Calculated properties

Calculations on an O atom (bonded to 3 In and 1 Ga; 2.70 Å from the defect) at an O vacancy holding one H (charge -1; as H on metal; the missing O was bonded to 3 In and 1 Ga; nearest metals Ga at 1.7 Å, In at 1.9 Å, In at 2.4 Å, In at 2.5 Å and In at 3.6 Å) in a-InGaO (In:Ga = 3:1) with DFT-r2SCAN (remark: such values missed their lab check; a learned potential made the glass; it may ionize in a larger cell; metals trap two of the electrons, and in HSE06 such forms are almost never as stable as charge +1) yield a C_Q(¹⁷O) of -2.57 MHz and an electric field gradient asymmetry parameter of 0.87.
With rev-vdW-DF2, we obtain for TaCl<sub>5</sub> on the bare Ta-terminated θ-TaN(0001) surface (coverage 1.12 per nm², reacted: split into TaCl3 (on Ta) and 2 × Cl (on Ta), 2 Ta-Cl bonds opened) (remark: the same calculation in r2SCAN+rVV10 missed its lab check; the surface is metastable, as it has a lower form; other products may be lower) a reactive chemisorption energy, gas-phase reference (negative = exothermic) of -6.64 eV.
Calculations on O on N's site next to interstitial H in BN in F-43m (charge 0, C3v symmetry, local vibrational mode: the highest of 2, mainly a stretch of B-H) with RPBE at r²SCAN's lattice yield a ν<sub>harm</sub> of 2981 cm⁻¹.
Calculations on an O atom (neighbours Ga at 1.82 Å (which has 4 O), In at 2.08 Å (5 O), In at 2.11 Å (4 O); 2.57 Å from the defect) at an O vacancy (charge 0; the missing O was bonded to 2 In and 1 Ga; nearest metals In at 1.3 Å, In at 1.9 Å, Ga at 2.6 Å, Zn at 3.1 Å and In at 3.9 Å) in a-In–Ga–Zn–O with cation ratio In:Ga:Zn = 4:1:1 with HSE06 on r²SCAN geometries (remark: such values missed their lab check; a learned potential made the glass) yield a C_Q(¹⁷O) of 6.06 MHz and an electric field gradient asymmetry parameter of 0.23.
With DFT-r2SCAN, we obtain for a substrate-free layer, 2.33 nm thick, parallel to the (110) plane of OsAl in Pm-3m, #221 (11 atomic layers) (remark: not checked against measurements) a formation energy per atom relative to the parent bulk crystal at 0 K of 0.191 eV atom⁻¹ and an energy relative to bulk, normalised to the nominal surface area (T = 0 K) of 2.64 J m⁻².
Calculations on the substitutional-interstitial Ti-N pair (Ti on the Rh site) in rhodium (Rh) in Fm-3m, #225 (108-site supercell) with DFT-r2SCAN yield a d(Ti–N) in the lowest-energy structure found of 2.03 angstrom.
Calculations on an F atom (in C5HF6O2; bonded to C; one of 6 alike) of reacted hexafluoroacetylacetone (enol) (split into C5HF6O2 (on Hf) and H (on O)) on hydroxylated monoclinic HfO2(001), with 7.6 bridging OH per nm² (coverage 0.95 per nm²) with r²SCAN on r²SCAN+rVV10 geometries (remark: other products may be lower) yield a Bader atomic charge q(F) in the electronic ground state of -0.67 e, a net Bader charge of the core-ionized fluorine atom, core-hole charge included of 0.07 e, a core-hole-induced increase in the adsorbate's Bader electron count (overestimates CT) of 0.09 and a max–min spread in initial-state F 1s chemical shifts among like atoms of 0.30 eV.
With TASK on r²SCAN+rVV10 geometries, we obtain for 2H-stacked WS<sub>2</sub> (P63/mmc) in which fluorine substitutes for 2.08% of the sulfur atoms (impurity density 7.7×10²⁰ cm⁻³) (bulk layered crystal, periodic array of neutral dopants, at the undoped r2SCAN+rVV10 lattice, site symmetry m, no spin-orbit coupling) (remark: not checked against measurements; another form is close in energy, and other methods may prefer it) a dopant-induced energy shift of the lowest level arising from conduction-band-edge splitting in the majority-spin channel of -0.087 eV, a share of spectral weight held by the lowest level resulting from the splitting of the majority-spin CBM of 16 %, a doping-induced shift of the second-lowest majority-spin CBM sublevel of 0.009 eV, a SW of the second-lowest conduction-band-edge sublevel, majority spin of 64 %, a change on doping of the energy of the third-lowest level split off the conduction band edge, majority-spin channel of 0.154 eV and a spectral weight of the third-lowest CBM-derived level (majority spin) of 10 %.
Calculations on an O atom (bonded to 3 Ga at 1.85 to 1.96 Å) in a-GaZnO (Ga:Zn = 2:1) (defect-free, quenched sample 6) with HSE06 on r²SCAN geometries (remark: such values missed their lab check; a learned potential made the glass) yield a C_Q(¹⁷O) of 4.58 MHz.
With DFT-PBEsol, we obtain for La/Mo co-doped tetragonal Hf<sub>0.5</sub>Zr<sub>0.5</sub>O<sub>2</sub> (P42/nmc) with 12.5% La and 6.25% Mo on the cation sites (stress-free, one quasi-random Hf13Zr13La4Mo2O64 cell) (remark: not checked against measurements; the tetragonal cell is distorted, and is tetragonal only on average) a pseudocubic short-axis length of 5.138 angstrom, an intermediate pseudo-cubic cell parameter of 5.144 angstrom and a longest cell edge in the pseudocubic setting of 5.298 angstrom.
Calculations on extra O atom at an interstitial site near the amorphous Al<sub>2</sub>O<sub>3</sub>/amorphous InGa<sub>3</sub>Zn<sub>2</sub>O<sub>8</sub> interface (5.4 Å into the amorphous Al2O3 from interface 1, bonded to 1 Al + 1 O at charge 0, bonded to 3 Al at charge -2) with TASK (remark: one site in one model; shallow levels aren't counted) yield a stable charge state at the VBM of amorphous InGa<sub>3</sub>Zn<sub>2</sub>O<sub>8</sub> of 0.00 e and a thermodynamically stable charge state for E<sub>F</sub> at the a-InGa<sub>3</sub>Zn<sub>2</sub>O<sub>8</sub> CBM of -2 e.
Calculations on an O atom (bonded to 2 In and 2 Zn; 2.96 Å from the defect) at interstitial H (charge -1; as H on metal; nearest metals Zn at 1.8 Å, In at 2.0 Å, Zn at 2.8 Å, Zn at 3.0 Å and In at 3.0 Å) in a-InZnO (In:Zn = 1:2) with DFT-r2SCAN (remark: not checked against measurements; a learned potential made the glass; usually not the lowest form at this charge; without the cell's charged background, about 0.2 eV higher per unit of positive charge; with the core hole its sign may differ) yield an O 1s binding energy shift in the initial-state approximation, relative to the O mean in the pristine film of 0.39 eV and a defect-induced initial-state shift in the O 1s binding energy of the same atom of -0.21 eV.